At the r2SCAN+rVV10 level, hexagonal NH4In(HPO3)2(10-10) surface in P63mc, #186 (terminated by O over HP (out of NH2InP), 2 O, 2 H, NHIn (out of NH2InP), O, 2 O, H and H2P2) shows a computed Eg,surf of 2.61 eV.

According to DFT-r2SCAN, the (001) surface of Rb2Gd4Cu4S9 in C2/m (ending in Cu over S) has a surface formation energy of 0.52 J/m^2.

According to r2SCAN+U+rVV10, monoclinic Bi2NiF8 in C2/m, #12 has an average volume per atom of 12.6 Å³/atom.

At the DFT-r2SCAN level, the (110) surface of Tb5Tl3 in I4/mcm (ending in Tb2Tl2 over 2 Tb and, on the other side, ending in 2 Tb over Tl) shows a mean surface excess energy per unit area of 1.20 J/m^2 and a mean surface stress (fxx + fyy)/2 (tension positive) of 0.6 N/m.

At the DFT-HSE06 level, trigonal TbAl3Cl12(10-12) surface in P3112, #151 (terminated by Cl over Cl and 2 Cl, from the bulk band edges) (remark: 4f levels left out) shows an IP of 8.85 eV.

At the r2SCAN with HSE06 band edges level, a V_{Ge} center in tetragonal MgGa2GeN4 in I-42m, #121 (remark: further charges may be stable) shows a number of singly occupied orbitals in the +4 charge state of 0.00, a number of singly occupied orbitals in the +3 charge state of 1, a number of singly occupied orbitals in the +2 charge state of 0.00, a number of singly occupied orbitals in the +1 charge state of 1, a number of singly occupied orbitals in the 0 charge state of 0.00 and a number of singly occupied orbitals in the -1 charge state of 3.

At the r2SCAN+U level, monoclinic La2MnGaO6(010) surface in P21/c, #14 (terminated by 2 O over La) shows a Mn magnetic moment (topmost sites, within atomic spheres) of 3.22 Bohr magnetons.

According to DFT-HSE06, double perovskite Ca2CrTaO6(010) surface (terminated by 2 O over Ca, from the bulk band edges) has an IP of 6.78 eV.